compound  system  method  remark  result
low-cristobalite SiO2 (101) facet terminated by single silanols at 4.9/nm²  C atom (in C8H13HfO; bonded to H, 2 C and Hf; one of 4 alike) of the adsorbed product of the step O-H* + Hf(MeCp)2Me(OMe) → O-Hf(MeCp)Me(OMe)* + MeCpH, 0.61 nm⁻² coverage  r²SCAN ΔSCF on r²SCAN+rVV10 geometries  not checked against measurements; the product may have lower forms  core-level C 1s binding-energy shift (relative to C bonded to H, 2 C and Hf in gaseous Hf(MeCp)2Me(OMe), 1.42, 1.42 and 2.50 Å from its heavy neighbours) 0.29 eV; initial-state part of the C 1s shift (relative to C bonded to H, 2 C and Hf in gaseous Hf(MeCp)2Me(OMe), 1.42, 1.42 and 2.50 Å from its heavy neighbours) 0.72 eV; final-state (screening) part of the C 1s shift (relative to C bonded to H, 2 C and Hf in gaseous Hf(MeCp)2Me(OMe), 1.42, 1.42 and 2.50 Å from its heavy neighbours) -0.43 eV
clean Mo(110)  C atom (in C8H13Pt; bonded to 3 C, and to Mo of the surface) of the adsorbed product of the step Pt(MeCp)Me3 → Pt(MeCp)Me2* + Me*, 0.89 nm⁻² coverage  RPBE ΔSCF on r²SCAN+rVV10 geometries  not checked against measurements; the product may have lower forms  core-level C 1s binding-energy shift (relative to C bonded to 3 C and Pt in gaseous Pt(MeCp)Me3, after adding the adsorbate-free surface's work function) -1.96 eV